According to HISS, a regular Si–O bond near the a-SiO2/β-Ga2O3(-201) interface (1.7 Å into the amorphous SiO2 from interface 1, total charge 0, reaction: Si-O + a free H atom → Si• + H-O) (remark: one path at one site in one model; the bonds that change differ from those named; an end point may not be fully relaxed; the path dips below its start; the reactants have a lower arrangement; not checked against measurements) has an IS energy w.r.t. neutral site + H atom at infinite separation of 0.37 eV.

At the rev-vdW-DF2 level, C2H5/Ru(0001) (methylcyclopentadienyl precoverage 1.9 nm⁻²) (A = 1.59 nm²) (remark: this method missed its lab check on clean surfaces; the clean surface's cell may differ in width) shows a ΔE_ads relative to the clean surface (positive = weaker adsorption) of 0.18 eV.

At the CCSD(T)//ωB97X-D3(BJ) level, the gas-phase ligand-exchange reaction HfH3Cl + SiH4 → HfH4 + SiH3Cl (remark: not checked against measurements) shows a heat of reaction ΔH at 298 K of 143.4 kJ mol⁻¹.

At the PBEsol level, the band of the symmetric C-H stretch of CH3 bonded to C (the higher in wavenumber of 2 such; one mode per cell) at the reacting site after the step ZnEt2 → ZnEt* + Et* on bare Rh(111) (1.0 nm² cell) (remark: not checked against measurements; the product may have lower forms) shows an infrared intensity per cell for polarization perpendicular to the surface of 15 km/mol.

At the r²SCAN level, an O atom (bonded to 2 In and 1 Ga; 1.91 Å from the defect) at interstitial H (charge -1; as a hydroxyl; nearest metals Ga at 2.5 Å, In at 2.6 Å, In at 2.7 Å, In at 3.0 Å and In at 3.2 Å) in amorphous indium gallium zinc oxide with an atomic ratio of In:Ga:Zn = 2:3:1 (remark: such values missed their lab check; a learned potential made the glass; it may ionize in a larger cell; metals trap two of the electrons, and in HSE06 such forms are almost never as stable as charge +1) shows a C_Q(¹⁷O) of 3.56 MHz and an asymmetry η_Q of the quadrupole coupling tensor of 0.57.

At the r²SCAN level, (111) cleavage through a layer of substitutional Nb on Ir sites in cubic Ir in Fm-3m, cubic (Nb at the cleaved surface after relaxation, Nb areal density 3.91 nm⁻², i.e. 1 per 4 in-plane primitive cells, uncharged cell, interlayer spacing 2.22 Å at the cut) shows an electron work function (of the face with Nb) of 5.23 eV.

According to RPBE on rescaled r2SCAN geometries, an isolated 4.94 nm thick (110) slab of cubic W in Im-3m, cubic (22-layer slab at 300 K, current in the [1-1-1] direction) (remark: not checked against measurements) has a ballistic electrical conductance per unit transverse length of 57.1 G₀/nm, a specific ballistic conductance G_b/A of 0.890 ×10¹⁵ S/m², an area-normalized ballistic conductance relative to bulk of 1.03 and a conductivity relative to bulk at the same constant relaxation time of 0.932.

According to LAK on r2SCAN geometries, a Zn atom (bonded to 5 O; 3.65 Å from the defect) at interstitial H (charge -1; as H on metal; nearest metals In at 1.9 Å, In at 2.0 Å, Zn at 2.7 Å, In at 2.9 Å and In at 3.5 Å) in amorphous In-Zn mixed oxide with a molar In-to-Zn ratio of 5:1 (remark: such values missed their lab check; a learned potential made the glass; usually not the lowest form at this charge; includes a lasting rearrangement of the glass; the sign means little, as η is near 1) has a ⁶⁷Zn C_Q of 23.9 MHz.

At the r2SCAN+rVV10 level, the reaction Hf-O + HBr → Hf-Br + H-O of one molecule with one Hf-O bond in HfAl2O5 in the amorphous state (at one 2.11 Å bond picked for a low transition state, with the attacked Hf bonded to 7 O, and the leaving O to 3 Hf and 1 Al at angles of 93°, 105° and 150° to the bond, in the product) (remark: a learned potential made the glass; other bonds change too; the molecule falls apart with no barrier; the attacked bond doesn't fully break) shows a distance between the attacked Hf and the leaving O of 2.24 Å, a distance between the attacked Hf and the Br of the molecule of 2.85 Å, a distance between the attacking molecule's bromine and the transferring hydrogen of 2.05 Å and an O(leaving)–H(transferred) distance of 0.99 Å.

According to r²SCAN, a Ga atom (bonded to 4 O; 3.95 Å from the defect) at interstitial H (charge -1; as H on metal; nearest metals Zn at 1.7 Å, Zn at 1.7 Å, Ga at 2.6 Å, Ga at 3.1 Å and In at 3.3 Å) in amorphous In-Ga-Zn oxide (In:Ga:Zn = 1:4:1) (remark: such values missed their lab check; a learned potential made the glass; usually not the lowest form at this charge) has a ⁷¹Ga quadrupolar coupling constant C_Q of -19.2 MHz and an asymmetry η_Q of the quadrupole coupling tensor of 0.70.

According to TASK on r2SCAN geometries, bulk AlP (F-43m) in which S substitutes for 6.25% of the P (N_S = 1.5×10²¹ cm⁻³) (regularly spaced neutral dopants, constrained to the pristine r2SCAN cell, no SO coupling) (remark: not checked against measurements) has an E(lowest split CBM level, doped) − E_CBM(undoped) of -0.274 eV, a spectral weight of the lowest level of the split conduction band edge of 33 %, a conduction band edge shift ΔE_c on doping (second-lowest split level) of -0.047 eV and an unfolding weight of the second CBM sublevel in order of increasing energy of 67 %.

At the transition-state theory on r2SCAN+rVV10 level, the reaction Si-N + HCl → Si-Cl + H-N of one molecule with one Si-N bond in non-crystalline SiCN hydrogenated to 21 at.% H (cell formula Si46N32C26H28) (at one 1.71 Å bond picked for a low transition state and as typical, with the attacked Si bonded to 1 H and 3 N, and the leaving N to 1 H and 2 Si at angles of 92° and 131° to the bond) (remark: not checked against measurements; the glass is a bond-switching model; the highest of 2 saddles; the attacked bond doesn't fully break; no tunnelling or back reaction) shows a log10 of the attempt frequency in s⁻¹ at 25 °C, including the zero-point energy factor of 13.0, a log10 of the attempt frequency in s⁻¹ at 400 °C, including the zero-point energy factor of 12.7 and a log10 of the attempt frequency in s⁻¹ at 900 °C, including the zero-point energy factor of 12.6.

At the RPBE + harmonic transition-state theory on rescaled r2SCAN geometries and vibrations level, an extra Br atom in amorphous Ti37Al27C36 (mean over cells, no tunneling) (remark: not checked against measurements; a most stable site has a host atom moved to another place, and a lower one may have been missed; mostly host atoms move at a saddle, so the prefactor is poor; a site's energy may be too low, if the glass itself settled; the chain of hops may not join up in DFT; the glass itself settled at a site, which makes this unsure; for H in metallic glasses such barriers are mostly above the measured ones; a learned potential made the glass; may be off by several orders of magnitude) shows a log₁₀[D(25 °C)/(m²/s)] of -59.2, a log₁₀[D(100 °C)/(m²/s)] of -48.7 and a log₁₀[D(400 °C)/(m²/s)] of -30.1.

At the r²SCAN level, sulfur-doped GaAlAs2 (P-4m2) containing 3.4×10²⁰ cm⁻³ of substitutional S_As (1.56% of that sublattice) (long-range-ordered alloy, regularly spaced neutral dopants, constrained to the pristine r2SCAN cell) (remark: not checked against measurements) shows a spin–orbit coupling (SOC) contribution to the Fermi level position above the conduction band bottom for rigid-band filling of the pure host to the same electron density of -0.001 eV.

At the r²SCAN level, a zinc substitutional on silicon in cubic CoSi2 in Fm-3m, cubic shows a QTAIM atomic charge q(Zn) of 0.36 e, a Zn magnetic moment of 0 Bohr magnetons, a relaxation volume of 3.2 Å³, a closest Zn-Co contact of 2.37 Å and a closest Zn-Si contact of 2.67 Å.

According to r2SCAN molecular dynamics, the recoil ejection of SiHF from the surface of H-terminated Si0.5Ge0.5(100)-(2×1) (one H per dimer atom) after addition of 3.3 HF per nm² (COM kick to SiHF along the outward normal, E_recoil = 5.479 eV, 2 Si-Ge bonds to slab, group's Si at depth 3.13 Å from topmost atom, A_cell = 1.22 nm², T = 0 K, one run) has a change in potential energy ΔU at t = 212.54 fs of 4.07 eV, a change in potential energy ΔU at t = 275.54 fs of 4.30 eV and a change in potential energy ΔU at t = 340.04 fs of 4.39 eV.

At the DD-PBE0 on HSE06 geometries level, Rh on Si's site in 3C-SiC in F-43m (3C polytype, charge 0, spin 1/2, about C3v symmetry, nucleus: C with 3 Si at 1.86 Å and 1 Rh at 2.03 Å, 2.03 Å from the atom with the most spin) shows a ¹³C Fermi contact term a of 19.5 MHz, a ¹³C anisotropic hyperfine parameter b (A∥ = a + 2b) of 16.5 MHz and an integrated spin magnetization in the atom's Voronoi volume of 0.170 electrons.

According to PBEsol ΔSCF on r2SCAN+rVV10 geometries, a Zr atom (in C8H25N4Zr; bonded to 4 N, and to O of the surface) of reacted Zr(NMe2)4 (turned into C8H25N4Zr (with H from the slab, on O)) on β-Si3N4 (0001) facet functionalized with OH at 6.0/nm² and NH at 6.0/nm² (adsorption density 0.67 nm⁻²) (remark: not checked against measurements; the surface is metastable, as it has a lower form; other products may be lower; less sure for a transition metal in a compound) has a zirconium 3d5/2 core-level binding energy shift relative to Zr with 4 N neighbours in gaseous Zr(NMe2)4 of 1.06 eV.

At the PW6B95-D3(BJ)//ωB97X-D3(BJ) level, the gas-phase ligand exchange W((CH3)3CN)2(N(CH3)2)2 + Si2H6 → WH((CH3)3CN)2(N(CH3)2) + CH3N(CH3)SiH2SiH3 (remark: not checked against measurements) shows an enthalpy of activation at 298 K (singlet pathway, from separated reactants) of 27.4 kJ mol⁻¹.

At the optB86b-vdW on r2SCAN geometries level, vacancy-mediated aluminum diffusion in cubic CHf in Fm-3m, cubic (replacing carbon, with a carbon-site vacancy as its partner) (remark: the same calculation in r2SCAN missed its lab check) shows a diffusion activation energy at constant vacancy concentration of 2.87 eV.

At the PBE0-D3(BJ) on r2SCAN+rVV10 geometries level, the reaction P-O + H2S → P-SH + H-O of one molecule with one P-O bond in glassy phosphosilicate network of composition Si32P4O74 with 0.125 P atoms per Si (at a single typical bond 1.55 Å long, where the attacked phosphorus has 4 P–O bonds and the leaving oxygen has 1 O–P and 1 O–Si bonds 152° apart) (remark: not checked against measurements; the glass is a bond-switching model) shows an initial-state energy (molecule next to the bond) referenced to the free gas and the bare glass of -0.02 eV.

According to r2SCAN ΔSCF on r2SCAN+rVV10 geometries, a C atom (bonded to H, N and C; one of 2 alike) of intact adsorbed pyridine on clean h-La2O3(0001) surface (adsorption density 0.83 nm⁻²) (remark: not checked against measurements) has an initial-state part of the C 1s shift (relative to C bonded to H, N and C in gaseous pyridine) of 1.01 eV.

At the r2SCAN+rVV10 level, P21/c HfO2 with 12.5% Y on the cation sublattice, 3.12% compensating vacancies on the O sublattice and sequential dopant filling of adjacent (010) cation planes (indexed in the polar cell) (supercell of Hf28Y4O62, σ_ij = 0 for all components) (remark: not checked against measurements) shows an energy referenced to the polar Pca21 structure of -10.5 meV per formula unit.

According to LAK on r2SCAN geometries, an O atom (bonded to 2 In and 1 Ga; 2.88 Å from the defect) at an O vacancy holding one H (charge -1; as H on metal; the missing O was bonded to 1 In, 1 Ga and 1 Zn; nearest metals Ga at 1.5 Å, In at 1.9 Å, Zn at 2.4 Å, Ga at 3.4 Å and Ga at 3.6 Å) in amorphous In-Ga-Zn oxide (In:Ga:Zn = 2:1:1) (remark: such values missed their lab check; a learned potential made the glass; it may ionize in a larger cell; metals trap two of the electrons, and in HSE06 such forms are almost never as stable as charge +1) has a C_Q(¹⁷O) of 4.47 MHz.